DFT results

When an In atom (bonded to 6 O at 2.09 to 2.35 Å) in amorphous InGaZnO4 (defect-free, quenched sample 8) is calculated with LAK on r2SCAN geometries (remark: such values missed their lab check, which had only other elements; a learned potential made the glass), the C_Q (e²qQ/h) of ¹¹⁵In is 137 MHz.

We ran LAK on r2SCAN geometries on an In atom (bonded to 6 O; 3.03 Å from the defect) at interstitial H (charge -1; as a hydroxyl; nearest metals Zn at 2.5 Å, Ga at 2.8 Å, In at 2.8 Å, In at 3.0 Å and In at 3.0 Å) in amorphous In-Ga-Zn oxide (In:Ga:Zn = 2:1:1) (remark: such values missed their lab check, which had only other elements; a learned potential made the glass; it may ionize in a larger cell; metals trap two of the electrons, and in HSE06 such forms are almost never as stable as charge +1) and found that its C_Q (e²qQ/h) of ¹¹⁵In is 177 MHz.

We ran HSE06 on r2SCAN geometries on an In atom (bonded to 6 O; 3.89 Å from the defect) at interstitial H (charge -1; as a hydroxyl; nearest metals Zn at 2.3 Å, Zn at 2.4 Å, Ga at 2.5 Å, In at 2.7 Å and In at 3.0 Å) in amorphous In-Ga-Zn oxide (In:Ga:Zn = 1:2:1) (remark: such values missed their lab check, which had only other elements; a learned potential made the glass; metals trap two of the electrons, and in HSE06 such forms are almost never as stable as charge +1; the sign means little, as η is near 1) and found that its C_Q (e²qQ/h) of ¹¹⁵In is -235 MHz.

We ran LAK on r2SCAN geometries on an In atom (bonded to 5 O at 2.07 to 2.29 Å) in a-InGaZnO (In:Ga:Zn = 4:2:3) (melt-quench model no. 4, without defects) (remark: such values missed their lab check, which had only other elements; a learned potential made the glass) and found that its C_Q (e²qQ/h) of ¹¹⁵In is 322 MHz.

When an In atom (bonded to 6 O; 3.30 Å from the defect) at interstitial H (charge -1; as H on metal; nearest metals Zn at 1.6 Å, In at 2.0 Å, In at 3.3 Å, Ga at 3.4 Å and In at 3.6 Å) in a-InGaZnO (In:Ga:Zn = 2:2:1) is calculated with HSE06 on r2SCAN geometries (remark: such values missed their lab check, which had only other elements; a learned potential made the glass; usually not the lowest form at this charge; includes a lasting rearrangement of the glass; the sign means little, as η is near 1), the C_Q (e²qQ/h) of ¹¹⁵In is 248 MHz.

When an In atom (bonded to 5 O; to 6 O without the defect; 2.27 Å from the defect) at an O vacancy (charge 0; the missing O was bonded to 3 In and 1 Ga; nearest metals Ga at 1.5 Å, In at 1.8 Å, In at 2.3 Å, In at 2.8 Å and In at 3.8 Å) in a-InGaZnO (In:Ga:Zn = 4:1:1) is calculated with HSE06 on r2SCAN geometries (remark: such values missed their lab check, which had only other elements; a learned potential made the glass), the C_Q (e²qQ/h) of ¹¹⁵In is -116 MHz.

We ran HSE06 on r2SCAN geometries on an In atom (bonded to 6 O; 3.66 Å from the defect) at an O vacancy holding two H (charge +2; as one H on metal and a hydroxyl; the missing O was bonded to 2 In and 2 Ga; nearest metals Ga at 2.0 Å, In at 2.2 Å, Ga at 2.2 Å, In at 2.7 Å and Ga at 3.4 Å) in amorphous indium gallium oxide with an atomic In:Ga ratio of 3:1 (remark: such values missed their lab check, which had only other elements; a learned potential made the glass) and found that its C_Q (e²qQ/h) of ¹¹⁵In is -92 MHz.

When an In atom (bonded to 5 O; 3.13 Å from the defect) at interstitial H (charge +1; as a hydroxyl; nearest metals Zn at 2.4 Å, In at 2.6 Å, Ga at 2.7 Å, In at 3.1 Å and In at 3.1 Å) in a-InGaZnO (In:Ga:Zn = 3:1:1) is calculated with LAK on r2SCAN geometries (remark: such values missed their lab check, which had only other elements; a learned potential made the glass; the sign means little, as η is near 1), the C_Q (e²qQ/h) of ¹¹⁵In is -234 MHz.

When an In atom (bonded to 5 O; 3.25 Å from the defect) at interstitial H (charge +1; as a hydroxyl; nearest metals Zn at 2.3 Å, Ga at 2.4 Å, Ga at 2.7 Å, Zn at 2.8 Å and Zn at 3.2 Å) in a-InGaZnO (In:Ga:Zn = 1:1:4) is calculated with HSE06 on r2SCAN geometries (remark: such values missed their lab check, which had only other elements; a learned potential made the glass; includes a lasting rearrangement of the glass), the C_Q (e²qQ/h) of ¹¹⁵In is 303 MHz.

When an In atom (bonded to 6 O at 2.06 to 2.43 Å) in a-InGaZnO (In:Ga:Zn = 10:1:1) (melt-quench model no. 1, without defects) is calculated with DFT-r2SCAN (remark: such values missed their lab check, which had only other elements; a learned potential made the glass), the C_Q (e²qQ/h) of ¹¹⁵In is -194 MHz and the quadrupolar asymmetry is 0.73.

When an In atom (bonded to 6 O; 3.47 Å from the defect) at an O vacancy holding one H (charge +1; as H on metal; the missing O was bonded to 4 In; nearest metals In at 2.0 Å, In at 2.5 Å, In at 2.6 Å, In at 3.0 Å and In at 3.7 Å) in amorphous In2O3 is calculated with LAK on r2SCAN geometries (remark: such values missed their lab check, which had only other elements; a learned potential made the glass), the C_Q (e²qQ/h) of ¹¹⁵In is -170 MHz.

When an In atom (neighbours O at 2.15, 2.16, 2.19, 2.20, 2.24 and 2.54 Å; nearest metal Zn at 3.18 Å; 3.71 Å from the defect) at interstitial H (charge +1; as a hydroxyl; nearest metals In at 2.5 Å, In at 2.7 Å, In at 2.7 Å, Zn at 2.8 Å and Zn at 2.9 Å) in amorphous indium zinc oxide with an atomic In:Zn ratio of 1:1 is calculated with DFT-r2SCAN (remark: such values missed their lab check, which had only other elements; a learned potential made the glass; includes a lasting rearrangement of the glass), the C_Q (e²qQ/h) of ¹¹⁵In is 127 MHz and the quadrupolar asymmetry is 0.20.

When an In atom (bonded to 6 O; 3.91 Å from the defect) at an O vacancy holding two H (charge +2; as one H on metal and a hydroxyl; the missing O was bonded to 3 In and 1 Ga; nearest metals Ga at 1.8 Å, In at 2.3 Å, In at 2.5 Å, In at 2.5 Å and Ga at 3.6 Å) in a-InGaZnO (In:Ga:Zn = 2:1:2) is calculated with LAK on r2SCAN geometries (remark: such values missed their lab check, which had only other elements; a learned potential made the glass), the C_Q (e²qQ/h) of ¹¹⁵In is -128 MHz.

We ran DFT-r2SCAN on an In atom (bonded to 5 O; 3.94 Å from the defect) at interstitial H (charge -1; as H on metal; nearest metals Zn at 1.7 Å, In at 2.0 Å, In at 2.8 Å, In at 3.0 Å and Zn at 3.1 Å) in a-InGaZnO (In:Ga:Zn = 5:1:6) (remark: such values missed their lab check, which had only other elements; a learned potential made the glass; usually not the lowest form at this charge) and found that its C_Q (e²qQ/h) of ¹¹⁵In is -150 MHz and its quadrupolar asymmetry is 0.83.

We ran LAK on r2SCAN geometries on an In atom (bonded to 5 O at 2.08 to 2.19 Å) in amorphous In-Ga-Zn oxide (In:Ga:Zn = 3:2:1) (defect-free, quenched sample 1) (remark: such values missed their lab check, which had only other elements; a learned potential made the glass) and found that its C_Q (e²qQ/h) of ¹¹⁵In is 185 MHz.

When an In atom (bonded to 4 O at 2.01 to 2.12 Å) in amorphous In-Ga-Zn oxide (In:Ga:Zn = 1:3:2) (defect-free, quenched sample 1) is calculated with HSE06 on r2SCAN geometries (remark: such values missed their lab check, which had only other elements; a learned potential made the glass), the C_Q (e²qQ/h) of ¹¹⁵In is -297 MHz.

We ran DFT-r2SCAN on an In atom (bonded to 5 O; 3.41 Å from the defect) at interstitial H (charge +1; as a hydroxyl; nearest metals Ga at 2.4 Å, Zn at 2.8 Å, In at 2.8 Å, In at 3.4 Å and In at 3.5 Å) in a-InGaZnO (In:Ga:Zn = 2:3:1) (remark: such values missed their lab check, which had only other elements; a learned potential made the glass) and found that its C_Q (e²qQ/h) of ¹¹⁵In is -293 MHz and its quadrupolar asymmetry is 0.58.

When an In atom (with a share of the trapped electrons; neighbours O at 2.07, 2.18 and 2.22 Å; nearest metal In at 2.84 Å; 1.69 Å from the defect) at an O vacancy (charge 0; the missing O was bonded to 4 In; nearest metals In at 1.7 Å, In at 1.8 Å, In at 2.5 Å, Zn at 2.9 Å and In at 2.9 Å) in amorphous indium zinc oxide with an atomic In:Zn ratio of 1:2 is calculated with HSE06 on r2SCAN geometries (remark: such values missed their lab check, which had only other elements; a learned potential made the glass; includes a lasting rearrangement of the glass), the C_Q (e²qQ/h) of ¹¹⁵In is -364 MHz and the quadrupolar asymmetry is 0.86.

When an In atom (bonded to 6 O at 2.11 to 2.37 Å) in amorphous indium zinc oxide with an atomic In:Zn ratio of 2:1 (melt-quench model no. 1, without defects) is calculated with r2SCAN with semicore states (remark: such values missed their lab check, which had only other elements; a learned potential made the glass), the C_Q (e²qQ/h) of ¹¹⁵In is 202 MHz.

When an In atom (bonded to 5 O at 2.06 to 2.43 Å) in amorphous In-Zn oxide (In:Zn = 5:1) (defect-free, quenched sample 2) is calculated with DFT-r2SCAN (remark: such values missed their lab check, which had only other elements; a learned potential made the glass; the sign means little, as η is near 1), the C_Q (e²qQ/h) of ¹¹⁵In is -274 MHz and the quadrupolar asymmetry is 0.93.

When an In atom (bonded to 5 O and 1 H; to 6 O without the defect; 2.01 Å from the defect) at an O vacancy holding one H (charge +1; as H on metal; the missing O was bonded to 1 In and 2 Ga; nearest metals Ga at 1.7 Å, In at 2.2 Å, Ga at 2.8 Å, In at 3.4 Å and Ga at 3.6 Å) in amorphous indium gallium oxide with an atomic In:Ga ratio of 1:1 is calculated with LAK on r2SCAN geometries (remark: such values missed their lab check, which had only other elements; a learned potential made the glass; includes a lasting rearrangement of the glass), the C_Q (e²qQ/h) of ¹¹⁵In is -195 MHz.

When an In atom (bonded to 5 O; 2.61 Å from the defect) at an O vacancy holding two H (charge +2; as one H on metal and a hydroxyl; the missing O was bonded to 1 In and 3 Zn; nearest metals Zn at 1.7 Å, Zn at 2.2 Å, Zn at 2.2 Å, In at 2.5 Å and Zn at 3.0 Å) in amorphous In-Ga-Zn oxide (In:Ga:Zn = 2:1:3) is calculated with LAK on r2SCAN geometries (remark: such values missed their lab check, which had only other elements; a learned potential made the glass), the C_Q (e²qQ/h) of ¹¹⁵In is -219 MHz.

We ran DFT-r2SCAN on an In atom (bonded to 6 O; to 5 O without the defect; 3.27 Å from the defect) at interstitial H (charge -1; as H on metal; nearest metals Ga at 1.6 Å, Zn at 2.1 Å, In at 3.1 Å, Zn at 3.2 Å and In at 3.3 Å) in a-InGaZnO (In:Ga:Zn = 3:1:2) (remark: such values missed their lab check, which had only other elements; a learned potential made the glass; usually not the lowest form at this charge; includes a lasting rearrangement of the glass) and found that its C_Q (e²qQ/h) of ¹¹⁵In is -165 MHz and its quadrupolar asymmetry is 0.72.

We ran HSE06 on r2SCAN geometries on an In atom (bonded to 6 O at 2.13 to 2.25 Å) in amorphous indium zinc oxide with an atomic In:Zn ratio of 1:5 (melt-quench model no. 2, without defects) (remark: such values missed their lab check, which had only other elements; a learned potential made the glass) and found that its C_Q (e²qQ/h) of ¹¹⁵In is 96 MHz.